Simulation summary

Within r2SCAN+SOC, monoclinic Ca3Y2ScPt6 (space group C2) is found to have an energy of formation of -1.07 eV/atom.

Within r²SCAN, tetragonal trisodium vanadate (space group I-42m) is found to have a density of 2.593 g/cm³, a mean distance to the nearest neighbour of 1.933 Å, a lattice constant a of 4.987 Å, a lattice constant c of 9.469 Å and a mean distance from the Na site to its 4 nearest neighbours of 2.292 Å. In the lab, Na3VO4 (cubic) shows a density of 2.722 g/cm³.

cubic Laves phase LaRu2 was studied in PBEsol, where its density of states within about 0.2 eV of the Fermi level equals 1.495 states/eV per atom.

monoclinic Sr2HfSnO6 (space group C2/m) was studied in HSE06, where its calculated smallest direct gap equals 5.968 eV.

rhombohedral SiSTe (space group R-3m) (+0.75% isotropic strain within the (0001) plane) was studied in rVV10, where its density of states within about 0.2 eV of the Fermi level equals 0.402 states/eV per atom, its energy relative to the unstrained cell equals 1.257 meV/atom and its mean in-plane stress, positive in tension equals 1.073 GPa.

orthorhombic Cs2SeF2BrCl3 (space group Fmm2) was studied in r2SCAN+D3(BJ)-ATM (remark: doubtful: the cell and its end members may not have kept one structure), where its energy of mixing from Cs2SeF2Cl4 and Cs2SeF2Br4 in the I4/mmm structure equals 2.165 meV/atom.

monoclinic W2Sn2Te5Se3 (space group Pm) was studied in PBEsol (remark: doubtful: it includes the strain energy of another functional's geometry), where its energy of formation equals -0.07 eV/atom.

Within r2SCAN+SOC, rhombohedral SrSnF6 (space group R-3) (remark: doubtful) is found to have a hole mass (harmonic mean over directions) of 6.610 m_e.

rhombohedral InAlS3 (space group R3m) (+0.75% isotropic strain within the (0001) plane) was studied in M08-SO, where its calculated band gap equals 5.03 eV.

Within evGW@r2SCAN, triclinic MgCdZnS3 (space group P1) is found to have a calculated band gap of 3.98 eV.

orthorhombic Ti4CN3 (space group Cmmm) was studied in PET-OMAD-S (machine-learned potential), where its volume equals 9.4 Å³/atom.

hexagonal CaAuAs (space group P63mc) was studied in mBEEF (remark: doubtful), where its energy of formation equals -1.05 eV/atom.